Formula  Symmetry  Case  Theory  Remark  Computed band gap [eV]  experiment
C12H12S4  P2_1/c  -  DFT-LDA  -  0.90  -
ordered GeSe0.5Te0.5  Pmn2_1  -  evGW0@PBEsol  -  0.65  -
CuAgCdSiSe2Te2  P1  -  HSE  -  1.22  -
ordered CdPbSe1.5Te0.5  P3m1  -  HSE  -  1.45  -
InAl4As4Sb  I-4m2  -  HSE  -  1.62  -
Mg4Sn3S7  Imm2  pressurized to 1 GPa  r2SCANh  -  0.69  -
CsCdIrCl6  P312  -  DFT-LDA  -  2.16  -
Ag2HgSiSeTe3  Cm  Cm-ordered, unlike-pair fraction 50%  HSE  -  0.00  -
H5PCl2  Imm2  -  HSE06+D3(BJ)  -  6.59  -
vanadium diboride (VB2)  R-3m  -  rMS-RPBEl  -  0.00  VB2 (P6/mmm): band gap 0 eV (a metal, no gap)
Co6PtNi  C2/m  -2.4% [100] uniaxial strain  GGA-PBEsol  -  0.00  -
Bi6S2Te7  C2/m  -  HSE  -  0.98  -
V3Hf2Ta3C8  P2/m  -  HSE12s  -  0.00  -
HfSn2Te6  C2/m  -1.5% [001] uniaxial strain  r2SCAN+rVV10  -  0.00  -
Si3Ta2C2N3  R3m  pressurized to 16 GPa  GGA-PBEsol  -  0.00  -
Nb2PtCo3  R-3m  -  DFT-LDA  -  0.00  -
ordered RbTe0.5Se0.5S2  P1  uniaxial ε_[001] = +2.4%, ε⊥ = 0  HSE03+SOC  -  1.73  -
ZrCoGe  Pnma  +2% [010] uniaxial strain  BEEF-vdW  -  0.00  -
MgBe2Zn2S5  R3m  -3% biaxial strain in the (10-10) plane  DFT-LDA  doubtful: the result may owe much to the strain of another method's geometry  2.45  -
Ti8CoZn3  P4/mmm  +3% shear, axes [110] and [001]  r²SCAN  -  0.00  -
Li5SbO4  C2/m  -  TPSS  -  0.00  -
Mg4Sc5Ni  P4/mmm  -1% [001] uniaxial strain  HSE  -  0.00  -
SnSi3As4S4  P1  -  M06-HF  -  5.88  -
IrPd  I4_1/amd  using the IrNi cell parameters  HISS  -  0.00  -